GaInN2 (space group C2/m) by DFT-PBEsol => avg. NN distance at the Ga site (6 neighbors) 2.185 Å
GaN2Sc (space group C2/m, No. 12) by DFT-PBEsol => avg. NN distance at the Ga site (6 neighbors) 2.155 Å